[MACE-MPA-0 (machine-learned potential)] Au, +1.5% biaxial strain in the (110) plane: strain energy Es = 3.075 meV atom⁻¹, mean in-plane stress (negative in compression) = 1.885 GPa
[RPBE] ZnTe, +1% biaxial strain in the (111) plane: strain energy Es = 1.583 meV atom⁻¹, mean in-plane stress (negative in compression) = 0.804 GPa
[non-SCC DFTB (tight binding)] β-cristobalite SiO2 [I-42d], -4.5% biaxial strain in the (110) plane: strain energy Es = 18.45 meV atom⁻¹, mean in-plane stress (negative in compression) = -4.883 GPa
[PET-MAD-S 1.6 (machine-learned potential)] trigonal SnSi3 [P3m1, #156], +2% biaxial strain in the (0001) plane: strain energy Es = 9.218 meV atom⁻¹, mean in-plane stress (negative in compression) = 3.045 GPa
[GFN1-xTB (tight binding)] alpha-Sn, -1.5% biaxial strain in the (001) plane: strain energy Es = 2.732 meV atom⁻¹, mean in-plane stress (negative in compression) = -0.871 GPa
[PET-OMat-S (machine-learned potential)] SrAlSiH [P3m1], -1.5% biaxial strain in the (0001) plane: strain energy Es = 4.277 meV atom⁻¹, mean in-plane stress (negative in compression) = -2.459 GPa
[PET-OMAD-S (machine-learned potential)] GaAs, -2.4% uniaxial strain along [110]: strain energy Es = 4.220 meV atom⁻¹, uniaxial stress σ (positive in tension) = -2.517 GPa
[PET-MAD-S 1.6+D3(BJ) (machine-learned potential)] zinc-blende ZnO, +0.75% biaxial strain in the (001) plane: strain energy Es = 0.431 meV atom⁻¹, mean in-plane stress (negative in compression) = 0.705 GPa
[DFT (PBE)] tetragonal BaO2 [I4/mmm, #139], +1.2% biaxial strain in the (001) plane: strain energy Es = 2.147 meV atom⁻¹, mean in-plane stress (negative in compression) = 1.780 GPa
[GFN1-xTB (tight binding)] fluorite-type CoSi2, +2% uniaxial strain along [110]: strain energy Es = 2.448 meV atom⁻¹, uniaxial stress σ (positive in tension) = 2.902 GPa
[PBE+D3(BJ)] wurtzite CdS [P63mc, #186], +1.5% biaxial strain in the (0001) plane, other dimensions held: strain energy Es = 4.727 meV atom⁻¹, mean in-plane stress (negative in compression) = 1.999 GPa
[SevenNet-0 (machine-learned potential)] ZnSe, -2.4% biaxial strain in the (001) plane, other dimensions held: strain energy Es = 11.35 meV atom⁻¹, mean in-plane stress (negative in compression) = -3.379 GPa